Formula	Case	Method	Remark	Result
amorphous In-Ga oxide (In:Ga = 1:5)	O atom (bonded to 3 Ga; 2.07 Å from the defect) at an O vacancy with two H 3.9 and 4.1 Å away (charge 0; as two H on metals; the missing O was bonded to 3 Ga; the metals nearest to the vacant site are Ga at 2.1 Å, Ga at 2.1 Å, Ga at 2.8 Å, Ga at 2.9 Å and Ga at 2.9 Å)	LAK on r2SCAN geometries	such values missed their lab check; a learned potential made the glass; includes a lasting rearrangement of the glass	quadrupole coupling C_Q of ¹⁷O 5.41 MHz
In-Zn-O in the amorphous phase (In:Zn at. ratio 1:2)	O atom (bonded to 2 In and 2 Zn; 3.20 Å from the defect) at an O vacancy (charge +2; the missing O was bonded to 2 In and 1 Zn; nearest metals In at 2.1 Å, Zn at 2.2 Å, In at 2.3 Å, Zn at 2.6 Å and Zn at 3.2 Å)	DFT-r2SCAN	such values missed their lab check; a learned potential made the glass	quadrupole coupling C_Q of ¹⁷O -4.16 MHz; field-gradient asymmetry η 0.23
In-Ga-O in the amorphous phase (In:Ga at. ratio 1:2)	O atom (bonded to 1 In and 2 Ga; 2.70 Å from the defect) at interstitial H (charge -1; as H on metal; nearest metals In at 1.8 Å, Ga at 2.3 Å, Ga at 2.5 Å, In at 3.0 Å and In at 3.1 Å)	LAK on r2SCAN geometries	such values missed their lab check; a learned potential made the glass; usually not the lowest form at this charge	quadrupole coupling C_Q of ¹⁷O 5.19 MHz
a-InGaZnO (In:Ga:Zn = 2:3:1)	O atom (bonded to 1 In, 1 Ga and 1 Zn; 3.60 Å from the defect) at an O vacancy holding one H (charge +1; as H on metal; the missing O was bonded to 1 In and 2 Ga; nearest metals Ga at 1.6 Å, In at 2.5 Å, Ga at 2.8 Å, Ga at 2.8 Å and In at 3.2 Å)	HSE06 on r2SCAN geometries	such values missed their lab check; a learned potential made the glass; includes a lasting rearrangement of the glass; the sign means little, as η is near 1	quadrupole coupling C_Q of ¹⁷O 4.91 MHz